Simulation summary

Compound; Case; Functional; Remark; Energy relative to 0.125 perovskite BaTiO3 + 0.875 perovskite BaZrO3 [meV per formula unit]
perovskite BaTiO3 with 7 Zr for Ti in 8 formula units; one quasi-random cell, stress-free; HSE06 on r2SCAN+rVV10 geometries; not checked against measurements; 26.6